First-principles data

Task: estimate the HSE06@PBE result for rhombohedral YAl₃O₆ [R3] (ε_[0001] = +2.4%, uniaxial).
Answer: calculated electronic band gap 6.97 eV

Q: What does GW (G₀W₀@PBE) give for CrSi2 [P6422] (-0.75% biaxial strain in the (0001) plane)?
A: The calculated direct band gap is 0.696 eV.
Measurements on unstrained CrSi2 (P6222) find a smallest direct gap of 0.67 eV (optical absorption).

Q: What does LDA give for trigonal W₄SSe₇ [P3m1] (ε_[11-20] = -3%, uniaxial)?
A: The hole conductivity effective mass (directional harmonic mean) is 1.025 m_e.

Task: estimate the PBEsol result for NiAs-type FeTe.
Answer: unit-cell edge length a 4.011 angstrom, lattice parameter c 4.975 angstrom, D_calc 8.790 g/cm3, mean nearest-neighbor separation 2.558 angstrom, shortest Te–neighbor distance in the first coordination shell 2.629 angstrom and distance from Te to its farthest first-shell neighbor 2.629 angstrom
Experimentally, it has a = 3.8, c = 5.651 Å (NiAs type, 298 K). Experimentally, FeTe (tetragonal, P4/nmm) has a density of 6.8 g/cm³ (298 K).